Ru at the bcc W Σ5 (310)[001] symmetric tilt GB, segregation site: most open W, boundary area per solute atom = 0.79 nm² / r2SCAN (remark: this method missed its lab check) / E_seg relative to a substitutional site in bulk W (negative if bound) -0.69 eV